Calculated properties

Task: estimate the r2SCAN+rVV10 result for In(101) on an AlF$_{3}$(11−20) substrate.
Answer: spacing 2.96 Å

Q: What does r2SCAN+rVV10 give for Ir(001) on LaPO4(010) (monazite structure)?
A: The spacing is 2.04 Å.

Task: estimate the r2SCAN+rVV10 result for Pt3Sn(111) on ZrO2(210) (polar orthorhombic hafnia structure).
Answer: spacing 2.07 Å

Task: estimate the r2SCAN+rVV10 result for TiN(001) on a Sr$_{2}$TiO$_{4}$(001) substrate.
Answer: spacing 2.19 Å